DFT results

## Y<sub>6</sub>Ge<sub>2</sub>BiTe<sub>3</sub> (C2/m)
r²SCAN+rVV10 results
orbital-resolved DOS at E<sub>F</sub> for Te 5p (eV⁻¹ per Te atom): 0.043

## Ba<sub>3</sub>AgGa (C2/m)
r²SCAN results
orbital-resolved DOS at E<sub>F</sub> for Ba 5d (eV⁻¹ per Ba atom): 0.93
orbital-resolved DOS at E<sub>F</sub> for Ag 4d (eV⁻¹ per Ag atom): 0.017
orbital-resolved DOS at E<sub>F</sub> for Ga 4s (eV⁻¹ per Ga atom): 0.039
orbital-resolved DOS at E<sub>F</sub> for Ga 4p (eV⁻¹ per Ga atom): 0.41

## Sr<sub>6</sub>PS<sub>2</sub>Br<sub>3</sub> (C2/m)
r²SCAN+rVV10 results
orbital-resolved DOS at E<sub>F</sub> for Sr 4d (eV⁻¹ per Sr atom): 0.58
orbital-resolved DOS at E<sub>F</sub> for P 3p (eV⁻¹ per P atom): 0.040
orbital-resolved DOS at E<sub>F</sub> for S 3p (eV⁻¹ per S atom): 0.029
orbital-resolved DOS at E<sub>F</sub> for Br 4p (eV⁻¹ per Br atom): 0.031

## WMo<sub>5</sub>Rh<sub>6</sub> (Cmmm)
r²SCAN results
orbital-resolved DOS at E<sub>F</sub> for W 5d (eV⁻¹ per W atom): 0.45
orbital-resolved DOS at E<sub>F</sub> for Mo 4d (eV⁻¹ per Mo atom): 0.55
orbital-resolved DOS at E<sub>F</sub> for Rh 4d (eV⁻¹ per Rh atom): 0.31